DFT results

Calculations on orthorhombic BaCaPdSi3 (space group Fmmm, No. 69) with r²SCAN yield a N_5d(E_F) of Ba in states/(eV·Ba atom) of 0.40, a N_3d(E_F) of Ca in states/(eV·Ca atom) of 0.24, a N_4d(E_F) of Pd in states/(eV·Pd atom) of 0.23 and a N_3p(E_F) of Si in states/(eV·Si atom) of 0.41.
Calculations on tetragonal Ag3Au12Sb (space group P4/mmm, No. 123) with r²SCAN yield a N_4d(E_F) of Ag in states/(eV·Ag atom) of 0.042, a N_5d(E_F) of Au in states/(eV·Au atom) of 0.081, a N_5s(E_F) of Sb in states/(eV·Sb atom) of 0.046 and a N_5p(E_F) of Sb in states/(eV·Sb atom) of 0.49.
Calculations on monoclinic Y3Zn2Al4 (space group C2/m, No. 12) with r²SCAN yield a N_4d(E_F) of Y in states/(eV·Y atom) of 0.98, a N_3d(E_F) of Zn in states/(eV·Zn atom) of 0.017 and a N_3p(E_F) of Al in states/(eV·Al atom) of 0.28.
With r²SCAN, we obtain for Zr4Rh3Pd (space group Pm) a N_4d(E_F) of Zr in states/(eV·Zr atom) of 1.07, a N_4d(E_F) of Rh in states/(eV·Rh atom) of 0.30 and a N_4d(E_F) of Pd in states/(eV·Pd atom) of 0.18.
Calculations on trigonal ZnNi2Se3 (space group P-3m1, No. 164) with r²SCAN yield a N_3d(E_F) of Zn in states/(eV·Zn atom) of 0.003, a N_3d(E_F) of Ni in states/(eV·Ni atom) of 0.17 and a N_4p(E_F) of Se in states/(eV·Se atom) of 0.13.
With r²SCAN, we obtain for Sr2Au4ZnSn3 (space group P-4m2) a N_4d(E_F) of Sr in states/(eV·Sr atom) of 0.55, a N_5d(E_F) of Au in states/(eV·Au atom) of 0.095, a N_3d(E_F) of Zn in states/(eV·Zn atom) of 0.005, a N_5s(E_F) of Sn in states/(eV·Sn atom) of 0.042 and a N_5p(E_F) of Sn in states/(eV·Sn atom) of 0.50.
Calculations on cubic ScCo4Al (space group F-43m, No. 216) with r²SCAN yield a N_3d(E_F) of Sc in states/(eV·Sc atom) of 0.34, a N_3d(E_F) of Co in states/(eV·Co atom) of 1.38 and a N_3p(E_F) of Al in states/(eV·Al atom) of 0.32.
With r²SCAN, we obtain for monoclinic NiTeSe3 (space group C2/m, No. 12) a N_3d(E_F) of Ni in states/(eV·Ni atom) of 0.68, a N_5s(E_F) of Te in states/(eV·Te atom) of 0.016, a N_5p(E_F) of Te in states/(eV·Te atom) of 0.42 and a N_4p(E_F) of Se in states/(eV·Se atom) of 0.31.